Simulation summary

Ba4SiGeO8 in No. 6 by PBEsol (remark: doubtful) -> orientationally averaged effective hole mass (harmonic average) 5.628 m₀
Nb5TaAs2P4 in No. 8, neutral As vacancy (VAs) (site 1 of 2), vs. pure elements, 36 atoms/cell by HSE06 (remark: doubtful: it includes the strain energy of another functional's geometry) -> energy of formation 4.35 eV
Zn6S5Se in C2, neutral Se-on-S antisite (site 1 of 3), 36-atom cell by r2SCAN -> theoretical maximum bandgap in the neighbourhood of the Fermi energy 2.504 eV, theoretical highest occupied to lowest unoccupied eigenvalue gap 2.504 eV
intermetallic Ti2CoIn (100) surface in No. 12, 18.5 Å thin film by r2SCAN -> avg. NN distance r_NN 2.440 Å, vertical distance between the film's topmost and bottommost nuclei 17.78 Å, minimum distance between any two atoms 2.173 Å
tantalum niobium sulfide (Ta3NbS10) in No. 1 by r2SCAN -> density 5.124 g/cc, avg. NN distance r_NN 2.292 Å, lattice parameter along the a axis 6.273 Å, unit-cell edge length b 6.775 Å, unit-cell parameter c 8.205 Å, average distance from Ta to its 6 nearest neighbors 2.495 Å
CeH2P2O6 in No. 164, nanosheet, 1L by LDA (remark: doubtful: it includes the strain energy of another functional's geometry) -> E_form -2.26 eV/atom
InSbF6 in No. 12, Ti substitutional on In (TiIn), 1 of 4 replaced by PBEsol (remark: doubtful: it relaxed to a cell whose proportions differ from the given one's by over 8%) -> theoretical maximum bandgap in the neighbourhood of the Fermi energy 2.740 eV, theoretical highest occupied to lowest unoccupied eigenvalue gap 0.000 eV
intermetallic CoIrIn4 in No. 97 by PBEsol -> density 10.42 g/cc, avg. NN distance r_NN 2.731 Å, average distance from Ir to its 10 nearest neighbors 2.741 Å, average distance from Co to its 10 nearest neighbors 2.741 Å
intermetallic BaAl2Sn2 in No. 129, neutral Ba vacancy (VBa), vs. pure elements, 30 atoms/cell by optB88-vdW (remark: doubtful: it includes the strain energy of another functional's geometry) -> energy of formation 2.33 eV
Au7Ag5 in C2/m, Zn substituting for Ag (next to 5 Ag and 7 Au), 1 in 15 by r2SCAN -> lattice parameter along the a axis 5.027 Å, unit-cell edge length b 8.721 Å, unit-cell parameter c 9.627 Å, average distance from the dopant site to its 12 nearest neighbors 2.873 Å, change in cell volume per atom -0.410 %
intermetallic SrAuGa2Sn in No. 44 by r2SCAN -> DOS near E_F (about ±0.2 eV) 0.300 states/eV per atom
AuSbS2 in P-1, (010) surface, 11.6 Å film by r2SCAN -> surface energy σ 0.34 J/m²